First-principles data

LAK on r2SCAN geometries predicts that heavily doped InAs (F-43m) with 3.12% substitution of In by Mn ([Mn] = 5.6×10²⁰ cm⁻³) (regular array of uncharged dopant atoms, r2SCAN+rVV10-optimized cell of the undoped host, spin-orbit effects omitted) (remark: not checked against measurements) has an energy of the lowest majority-spin VBM-derived level relative to the undoped VBM of -0.499 eV, a spectral weight (SW) of the lowest-energy majority-spin level arising from VBM splitting of 12 %, a doping-induced energy shift of the second-lowest VBM sublevel, majority spin of 0.188 eV and a VBM spectral weight in the second lowest of its split levels (majority spin) of 87 %.
TASK on r2SCAN geometries predicts that Tl-substituted 3C-SiC (F-43m) at a doping level of 3.0×10²¹ atoms/cm³ (6.25% of C lattice positions) (periodic dopants in the neutral charge state, lattice vectors of the r2SCAN-relaxed undoped host, spin-orbit effects omitted) (remark: not checked against measurements; the valence band edge is ill-defined) has an energy of the lowest majority-spin VBM-derived level relative to the undoped VBM of -0.580 eV, a spectral weight (SW) of the lowest-energy majority-spin level arising from VBM splitting of 68 %, a doping-induced energy shift of the second-lowest VBM sublevel, majority spin of 2.185 eV and a VBM spectral weight in the second lowest of its split levels (majority spin) of 23 %.